[r2SCAN] Ce₂MnN₃ [Immm, orthorhombic]: field gradient Vzz (Mn) = -5.51 ×10²¹ V/m², field gradient's asymmetry (Mn) = 0.74, quadrupole coupling size (Mn) = 44.0 MHz, highest NQR line (Mn) = 12.1 MHz
[r²SCAN+rVV10] Ag3CuIn4Te8 [P-4]: field gradient Vzz (Cu) = 0.82 ×10²¹ V/m², field gradient's asymmetry (Cu) = 0.00, quadrupole coupling size (Cu) = 4.38 MHz, highest NQR line (Cu) = 2.19 MHz
[r2SCAN] La₃MoC₃ [Cmcm, orthorhombic]: field gradient Vzz (Mo) = 21.8 ×10²¹ V/m², field gradient's asymmetry (Mo) = 0.41, quadrupole coupling size (Mo) = 11.6 MHz, highest NQR line (Mo) = 3.37 MHz
[r2SCAN] Pt₄CuGa [C2/m, monoclinic]: field gradient Vzz (Cu) = 1.63 ×10²¹ V/m², field gradient's asymmetry (Cu) = 0.28, quadrupole coupling size (Cu) = 8.66 MHz, highest NQR line (Cu) = 4.39 MHz, field gradient Vzz (Ga) = -3.39 ×10²¹ V/m², field gradient's asymmetry (Ga) = 0.68
[r²SCAN+rVV10] TlCePdSe3 [P21/m]: field gradient Vzz (Tl) = -3.66 ×10²¹ V/m², field gradient's asymmetry (Tl) = 0.21
[r2SCAN] BaAg₂F₄ [I4₁/a, tetragonal]: field gradient Vzz (Ag) = 17.6 ×10²¹ V/m², field gradient's asymmetry (Ag) = 0.48, field gradient Vzz (Ba) = -4.98 ×10²¹ V/m², field gradient's asymmetry (Ba) = 0.00, quadrupole coupling size (Ba) = 28.4 MHz, highest NQR line (Ba) = 14.2 MHz
[r²SCAN+rVV10] Ca₄SnBi₂ [C2/m, monoclinic]: field gradient Vzz (Sn) = 40.8 ×10²¹ V/m², field gradient's asymmetry (Sn) = 0.25, field gradient Vzz (Bi) = 44.3 ×10²¹ V/m², field gradient's asymmetry (Bi) = 0.03, quadrupole coupling size (Bi) = 452 MHz, highest NQR line (Bi) = 75.4 MHz
[r2SCAN] MgNi2In4 [R-3m]: field gradient Vzz (Mg) = -2.95 ×10²¹ V/m², field gradient's asymmetry (Mg) = 0.00, quadrupole coupling size (Mg) = 14.2 MHz, highest NQR line (Mg) = 4.26 MHz
[r2SCAN] Sc4AlC2S [P-6m2]: field gradient Vzz (S) = 2.67 ×10²¹ V/m², field gradient's asymmetry (S) = 0.00, quadrupole coupling size (S) = 4.48 MHz, highest NQR line (S) = 2.24 MHz
[r²SCAN+U] Sr₃Ni₂O₆ [I4/mmm, tetragonal]: field gradient Vzz (Ni) = 0.39 ×10²¹ V/m², field gradient's asymmetry (Ni) = 0.00, quadrupole coupling size (Ni) = 1.54 MHz, highest NQR line (Ni) = 0.771 MHz
[r2SCAN] PdPt₃Ga [Cmcm, orthorhombic]: field gradient Vzz (Pd) = -4.48 ×10²¹ V/m², field gradient's asymmetry (Pd) = 0.57, quadrupole coupling size (Pd) = 71.6 MHz, highest NQR line (Pd) = 20.3 MHz, field gradient Vzz (Ga) = 2.46 ×10²¹ V/m², field gradient's asymmetry (Ga) = 0.27
[r2SCAN] MgAuZn₄ [F4̄3m, cubic]: field gradient Vzz (Mg) = 0.00 ×10²¹ V/m², field gradient Vzz (Au) = 0.00 ×10²¹ V/m², field gradient Vzz (Zn) = -3.46 ×10²¹ V/m², field gradient's asymmetry (Zn) = 0.00, quadrupole coupling size (Zn) = 10.2 MHz, highest NQR line (Zn) = 3.07 MHz
[r2SCAN] Au₄InSn₁₂ [Im3̄, cubic]: field gradient Vzz (In) = 0.00 ×10²¹ V/m², field gradient Vzz (Sn) = 2.26 ×10²¹ V/m², field gradient's asymmetry (Sn) = 0.11
[r2SCAN] CaGeSe₂ [P4/mmm, tetragonal]: field gradient Vzz (Ca) = 0.20 ×10²¹ V/m², field gradient's asymmetry (Ca) = 0.00, quadrupole coupling size (Ca) = 0.200 MHz, highest NQR line (Ca) = 0.043 MHz, field gradient Vzz (Ge) = 0.55 ×10²¹ V/m², field gradient's asymmetry (Ge) = 0.00
[r²SCAN+rVV10] TaNb₂S₆ [C2/m, monoclinic]: field gradient Vzz (Ta) = -15.0 ×10²¹ V/m², field gradient's asymmetry (Ta) = 0.16, quadrupole coupling size (Ta) = 1153 MHz, highest NQR line (Ta) = 246 MHz, field gradient Vzz (Nb) = -6.21 ×10²¹ V/m², field gradient's asymmetry (Nb) = 0.23
[r2SCAN] MgRh5Al4 [P4/mmm]: field gradient Vzz (Mg) = 0.19 ×10²¹ V/m², field gradient's asymmetry (Mg) = 0.00, quadrupole coupling size (Mg) = 0.909 MHz, highest NQR line (Mg) = 0.273 MHz
[r2SCAN] Zr₂GaP [Cmcm, orthorhombic]: field gradient Vzz (Ga) = -4.79 ×10²¹ V/m², field gradient's asymmetry (Ga) = 0.59, quadrupole coupling size (Ga) = 19.8 MHz, highest NQR line (Ga) = 10.5 MHz, field gradient Vzz (P) = -3.57 ×10²¹ V/m², field gradient's asymmetry (P) = 0.05
[r2SCAN] Ca₂RhZn₃ [R3̄m, rhombohedral]: field gradient Vzz (Zn) = -5.16 ×10²¹ V/m², field gradient's asymmetry (Zn) = 0.03, quadrupole coupling size (Zn) = 15.2 MHz, highest NQR line (Zn) = 4.56 MHz
[r²SCAN+rVV10] La₂OBr₃ [C2/m, monoclinic]: field gradient Vzz (O) = -0.99 ×10²¹ V/m², field gradient's asymmetry (O) = 0.64, quadrupole coupling size (O) = 0.612 MHz, highest NQR line (O) = 0.172 MHz
[r²SCAN+rVV10] Rb₂BeGeSe₄ [Fddd, orthorhombic]: field gradient Vzz (Se) = 31.1 ×10²¹ V/m², field gradient's asymmetry (Se) = 0.42
[r2SCAN] Ca₈Mg₂Sn [Immm, orthorhombic]: field gradient Vzz (Mg) = -0.19 ×10²¹ V/m², field gradient's asymmetry (Mg) = 0.80, quadrupole coupling size (Mg) = 0.912 MHz, highest NQR line (Mg) = 0.249 MHz, field gradient Vzz (Sn) = -11.9 ×10²¹ V/m², field gradient's asymmetry (Sn) = 0.86
[r2SCAN] Y₁₆Mg₃Pd₄Al [R3m, rhombohedral]: field gradient Vzz (Mg) = 0.35 ×10²¹ V/m², field gradient's asymmetry (Mg) = 0.03, quadrupole coupling size (Mg) = 1.71 MHz, highest NQR line (Mg) = 0.512 MHz, field gradient Vzz (Al) = 0.42 ×10²¹ V/m², field gradient's asymmetry (Al) = 0.00
[r2SCAN] Sc₂Pt₉Au [P4/mmm, tetragonal]: field gradient Vzz (Sc) = -0.34 ×10²¹ V/m², field gradient's asymmetry (Sc) = 0.00, quadrupole coupling size (Sc) = 1.80 MHz, highest NQR line (Sc) = 0.386 MHz
[r2SCAN] BaNiRhGe₂ [I4̄m2, tetragonal]: field gradient Vzz (Ba) = -10.3 ×10²¹ V/m², field gradient's asymmetry (Ba) = 0.00, quadrupole coupling size (Ba) = 58.6 MHz, highest NQR line (Ba) = 29.3 MHz, field gradient Vzz (Ni) = -0.13 ×10²¹ V/m², field gradient's asymmetry (Ni) = 0.00